{"compound": "amorphous ternary oxide containing indium and zinc in a mole ratio of 5 to 1", "system": "In atom (neighbours O at 2.07, 2.17, 2.19 and 2.20 Å; H at 1.87 Å; nearest metal In at 3.04 Å; 1.87 Å from the defect) at interstitial H (charge -1; as H on metal; nearest metals In at 1.9 Å, In at 2.0 Å, Zn at 2.7 Å, In at 3.2 Å and In at 3.4 Å)", "method": "r²SCAN", "remark": "not checked against measurements; a learned potential made the glass; usually not the lowest form at this charge; without the cell's charged background, about 0.2 eV higher per unit of positive charge; with the core hole its sign may differ", "initial-state ΔBE(In 1s) vs. the In mean in the defect-free film [eV]": 0.41, "In 1s binding energy shift in the initial-state approximation, relative to the same atom without the defect [eV]": -0.30}
{"compound": "amorphous oxide with a metal composition of In:Ga:Zn = 5:1:6", "system": "In atom (with a share of the trapped electrons; neighbours O at 2.11, 2.16, 2.22, 2.34 and 2.42 Å; nearest metal In at 2.90 Å; 2.87 Å from the defect) at interstitial H (charge -1; as a hydroxyl; nearest metals Zn at 2.3 Å, Zn at 2.4 Å, Zn at 2.5 Å, In at 2.9 Å and Zn at 2.9 Å)", "method": "r²SCAN", "remark": "not checked against measurements; a learned potential made the glass; it may ionize in a larger cell; metals trap two of the electrons, and in HSE06 such forms are almost never as stable as charge +1; includes a lasting rearrangement of the glass; without the cell's charged background, about 0.2 eV higher per unit of positive charge; with the core hole its sign may differ", "initial-state ΔBE(In 1s) vs. the In mean in the defect-free film [eV]": 0.10, "In 1s binding energy shift in the initial-state approximation, relative to the same atom without the defect [eV]": -0.32}
{"compound": "amorphous ternary oxide containing indium and gallium in a mole ratio of 1 to 1", "system": "In atom (bonded to 5 O; to 6 O without the defect; 2.63 Å from the defect) at an O vacancy (charge 0; the missing O was bonded to 3 In and 1 Ga; nearest metals Ga at 1.6 Å, In at 2.1 Å, In at 2.3 Å, In at 2.6 Å and In at 3.2 Å)", "method": "r²SCAN", "remark": "not checked against measurements; a learned potential made the glass; with the core hole its sign may differ", "initial-state ΔBE(In 1s) vs. the In mean in the defect-free film [eV]": 0.07, "In 1s binding energy shift in the initial-state approximation, relative to the same atom without the defect [eV]": 0.05}
{"compound": "amorphous In-Ga-Zn oxide (In:Ga:Zn = 4:1:1)", "system": "In atom (bonded to 6 O; 3.71 Å from the defect) at an O vacancy holding one H (charge -1; as H on metal; the missing O was bonded to 2 In, 1 Ga and 1 Zn; nearest metals Zn at 2.0 Å, In at 2.2 Å, In at 2.3 Å, Ga at 2.5 Å and Ga at 3.3 Å)", "method": "r²SCAN", "remark": "not checked against measurements; a learned potential made the glass; it may ionize in a larger cell; metals trap two of the electrons, and in HSE06 such forms are almost never as stable as charge +1; without the cell's charged background, about 0.2 eV higher per unit of positive charge; with the core hole its sign may differ", "initial-state ΔBE(In 1s) vs. the In mean in the defect-free film [eV]": -0.16, "In 1s binding energy shift in the initial-state approximation, relative to the same atom without the defect [eV]": 0.00}
{"compound": "amorphous In-Ga-Zn oxide (In:Ga:Zn = 3:1:1)", "system": "In atom (bonded to 6 O; 2.66 Å from the defect) at interstitial H (charge +1; as a hydroxyl; nearest metals In at 2.5 Å, Ga at 2.6 Å, In at 2.7 Å, In at 2.7 Å and In at 2.7 Å)", "method": "r²SCAN", "remark": "not checked against measurements; a learned potential made the glass; without the cell's charged background, about 0.2 eV higher per unit of positive charge; with the core hole its sign may differ", "initial-state ΔBE(In 1s) vs. the In mean in the defect-free film [eV]": -0.37, "In 1s binding energy shift in the initial-state approximation, relative to the same atom without the defect [eV]": 0.26}
{"compound": "amorphous oxide with a metal composition of In:Ga:Zn = 1:4:1", "system": "In atom (bonded to 4 O; 3.81 Å from the defect) at an O vacancy holding one H (charge -1; as H on metal; the missing O was bonded to 3 Ga; nearest metals Ga at 1.5 Å, Ga at 2.1 Å, Ga at 2.4 Å, Ga at 3.7 Å and Ga at 3.8 Å)", "method": "r²SCAN", "remark": "not checked against measurements; a learned potential made the glass; metals trap two of the electrons, and in HSE06 such forms are almost never as stable as charge +1; without the cell's charged background, about 0.2 eV higher per unit of positive charge; with the core hole its sign may differ", "initial-state ΔBE(In 1s) vs. the In mean in the defect-free film [eV]": 0.01, "In 1s binding energy shift in the initial-state approximation, relative to the same atom without the defect [eV]": -0.19}
{"compound": "amorphous ternary oxide containing indium and gallium in a mole ratio of 3 to 1", "system": "In atom (bonded to 7 O; to 6 O without the defect; 2.70 Å from the defect) at interstitial H (charge +1; as a hydroxyl; nearest metals In at 2.7 Å, In at 2.7 Å, In at 2.8 Å, In at 2.9 Å and In at 3.0 Å)", "method": "r²SCAN", "remark": "not checked against measurements; a learned potential made the glass; includes a lasting rearrangement of the glass; without the cell's charged background, about 0.2 eV higher per unit of positive charge; with the core hole its sign may differ", "initial-state ΔBE(In 1s) vs. the In mean in the defect-free film [eV]": -0.03, "In 1s binding energy shift in the initial-state approximation, relative to the same atom without the defect [eV]": 0.14}
{"compound": "glassy In2O3", "system": "In atom (bonded to 6 O; 3.95 Å from the defect) at an O vacancy with one H 2.5 Å away (charge -1; as H on metal; the missing O was bonded to 3 In; the metals nearest to the vacant site are In at 1.7 Å, In at 2.0 Å, In at 2.5 Å, In at 3.3 Å and In at 4.0 Å)", "method": "r²SCAN", "remark": "not checked against measurements; a learned potential made the glass; it may ionize in a larger cell; metals trap two of the electrons, and in HSE06 such forms are almost never as stable as charge +1; without the cell's charged background, about 0.2 eV higher per unit of positive charge; with the core hole its sign may differ", "initial-state ΔBE(In 1s) vs. the In mean in the defect-free film [eV]": -0.05, "In 1s binding energy shift in the initial-state approximation, relative to the same atom without the defect [eV]": 0.03}
{"compound": "amorphous oxide with a metal composition of In:Ga:Zn = 5:1:3", "system": "In atom (bonded to 5 O; to 7 O without the defect; 3.69 Å from the defect) at interstitial H (charge -1; as a hydroxyl; nearest metals Ga at 2.3 Å, Zn at 2.4 Å, In at 2.7 Å, Zn at 2.8 Å and In at 2.9 Å)", "method": "r²SCAN", "remark": "not checked against measurements; a learned potential made the glass; it may ionize in a larger cell; metals trap two of the electrons, and in HSE06 such forms are almost never as stable as charge +1; includes a lasting rearrangement of the glass; without the cell's charged background, about 0.2 eV higher per unit of positive charge; with the core hole its sign may differ", "initial-state ΔBE(In 1s) vs. the In mean in the defect-free film [eV]": -0.14, "In 1s binding energy shift in the initial-state approximation, relative to the same atom without the defect [eV]": -0.22}
{"compound": "amorphous ternary oxide containing indium and gallium in a mole ratio of 2 to 1", "system": "In atom (with a share of the trapped electrons; neighbours O at 2.15, 2.28, 2.38 and 2.41 Å; nearest metal In at 3.02 Å; 3.02 Å from the defect) at interstitial H (charge -1; as a hydroxyl; nearest metals In at 2.8 Å, In at 2.8 Å, In at 3.0 Å, In at 3.0 Å and In at 3.2 Å)", "method": "r²SCAN", "remark": "not checked against measurements; a learned potential made the glass; metals trap two of the electrons, and in HSE06 such forms are almost never as stable as charge +1; includes a lasting rearrangement of the glass; without the cell's charged background, about 0.2 eV higher per unit of positive charge; with the core hole its sign may differ", "initial-state ΔBE(In 1s) vs. the In mean in the defect-free film [eV]": 0.35, "In 1s binding energy shift in the initial-state approximation, relative to the same atom without the defect [eV]": -0.16}
{"compound": "amorphous In-Zn oxide (In:Zn = 1:1)", "system": "In atom (bonded to 6 O; 3.83 Å from the defect) at interstitial H (charge -1; as H on metal; nearest metals Zn at 1.6 Å, Zn at 1.6 Å, In at 2.9 Å, In at 2.9 Å and In at 3.2 Å)", "method": "r²SCAN", "remark": "not checked against measurements; a learned potential made the glass; usually not the lowest form at this charge; includes a lasting rearrangement of the glass; without the cell's charged background, about 0.2 eV higher per unit of positive charge; with the core hole its sign may differ", "initial-state ΔBE(In 1s) vs. the In mean in the defect-free film [eV]": 0.17, "In 1s binding energy shift in the initial-state approximation, relative to the same atom without the defect [eV]": 0.04}
{"compound": "amorphous ternary oxide containing indium and zinc in a mole ratio of 2 to 1", "system": "In atom (with a share of the trapped electrons; neighbours O at 2.10, 2.15 and 2.17 Å; nearest metal In at 2.78 Å; 1.88 Å from the defect) at an O vacancy holding one H (charge -1; as H on metal; the missing O was bonded to 3 In; nearest metals In at 1.7 Å, In at 1.9 Å, In at 2.2 Å, In at 3.3 Å and In at 3.7 Å)", "method": "r²SCAN", "remark": "not checked against measurements; a learned potential made the glass; it may ionize in a larger cell; metals trap two of the electrons, and in HSE06 such forms are almost never as stable as charge +1; without the cell's charged background, about 0.2 eV higher per unit of positive charge; with the core hole its sign may differ", "initial-state ΔBE(In 1s) vs. the In mean in the defect-free film [eV]": 0.40, "In 1s binding energy shift in the initial-state approximation, relative to the same atom without the defect [eV]": 0.15}